Computed values

- Al_Ga near the a-Al2O3/a-InGaZnO4 interface, within a-InGaZnO4, 2.2 Å beyond interface 1, first shell of 5 O: HSE (remark: one site in one model; a metastable level; includes a wider rearrangement of the stack; involves a charge at which the stack's own anions bond to each other; this method missed its lab check) thermodynamic charge-state transition energy (+2/+1) measured from the valence band top of amorphous InGaZnO4 1.88 eV, EC − Et (+2/+1, a-InGaZnO4) 0.74 eV, thermodynamic charge-state transition energy (+2/+1) measured from the valence band top of amorphous Al2O3 1.47 eV, EC − Et (+2/+1, a-Al2O3) 3.96 eV
- N on O's site near the interface of amorphous SiO2 on amorphous InGaZnO4 (model 2), 3.5 Å into the amorphous InGaZnO4 from interface 2: HSE (remark: one site in one model; this method missed its lab check) thermodynamic charge-state transition energy (0/-1) measured from the valence band top of amorphous InGaZnO4 1.53 eV